[r2SCAN+D3(BJ)-ATM] Zr2Zn3 (P4/mbm), (100) surface, 12.9 Å film: density of states within about 0.2 eV of the Fermi level = 0.511 states/eV per atom
[hybrid DFT (HSE06)] BaCa₂Mg₂In₂ (R3̄m), (112̄0) surface, 7.6 Å slab: density of states within about 0.2 eV of the Fermi level = 0.714 states/eV per atom
[hybrid DFT (HSE06)] YPd₂Ge₂ (I4/mmm), (100) surface, 8.4 Å slab: density of states within about 0.2 eV of the Fermi level = 0.457 states/eV per atom
[hybrid DFT (HSE06)] Ti₄AgZn, thin film exposing the (110) face, t ≈ 8 Å, outermost Ag atoms replaced with Au: density of states within about 0.2 eV of the Fermi level = 0.392 states/eV per atom, spin polarisation near the Fermi level = 18.41 %, largest spin moment on one atom = 1.157 μB